Computed values

Formula, Functional, Remark, Result
"non-crystalline germanium-silicon-selenium-sulfur (33 at.% Ge, 8 at.% Si, 29 at.% Se and 30 at.% S)", r2SCAN+rVV10, a learned potential made the glass, ion-clamped dielectric constant 7.00; relative permittivity εr (static) 13.0
non-crystalline Pb14.5Zr13.7Al12O59.8, r2SCAN+rVV10, a learned potential made the glass, average BEC of Al 2.87 e; average BEC of O -2.42 e; average BEC of Pb 2.94 e; average BEC of Zr 4.90 e
"amorphous nickel-tantalum-boron (50 at.% Ni, 12 at.% Ta and 38 at.% B)", r2SCAN meta-GGA, a learned potential made the glass, harmonic vibrational heat capacity per unit mass at 500 K 0.414 kJ/(kg K); harmonic vibrational heat capacity per unit mass at 600 K 0.424 kJ/(kg K)
amorphous Zr57Si43 oxide, r2SCAN meta-GGA, a learned potential made the glass, DC dielectric constant 12.297
non-crystalline Zr22.6Ta9.2O68.2, r2SCAN+rVV10, a learned potential made the glass; this method failed its lab check; its conductivities tend to be low, κAF(300 K) 0.910 W/(m·K); thermal diffusivity coefficient at 300 K 0.375 mm²/s
amorphous Zn55In24Ga21 oxide, r2SCAN+rVV10, a learned potential made the glass, average BEC of Ga 2.84 e; average BEC of In 3.17 e; average BEC of O -2.05 e; average BEC of Zn 2.11 e
non-crystalline antimony-selenium (46 at.% Sb and 54 at.% Se), r2SCAN+rVV10, a learned potential made the glass; this method failed its lab check; its conductivities tend to be low, κAF(300 K) 0.179 W/(m·K); thermal diffusivity coefficient at 300 K 0.137 mm²/s
non-crystalline Si13.1La12.8Hf9.6O64.5, r2SCAN+rVV10, a learned potential made the glass, ion-clamped dielectric constant 3.49; relative permittivity εr (static) 14.7